Simulation summary

When the dissociative (e,2e) reaction of gas-phase AlH3(OH2) leading to neutral AlH2(OH2) and the H⁺ ion is calculated with ωB97M-V//ωB97X-D3(BJ) (remark: not checked against measurements), the thermochemical threshold energy at 0 K is 17.26 eV.
When a pair made of the N vacancy and a P atom occupying a N lattice site in rock-salt zirconium(III) nitride (in the energetically most favorable arrangement on its migration route) is calculated with PBEsol (remark: not checked against measurements), the relaxation volume is 11.5 Å³.